{"compound": "COS adsorbed on the amorphous SiO2 surface carrying 4.1 OH per square nanometre", "system": "molecularly adsorbed at 0.69 per nm²", "method": "HSE06-D3//r2SCAN+rVV10", "remark": "the same calculation in r2SCAN+rVV10 missed its lab check; one small patch, and a learned potential made the glass; the surface is metastable, as it has a lower form", "adsorption energy (negative if bound) [eV]": -0.53}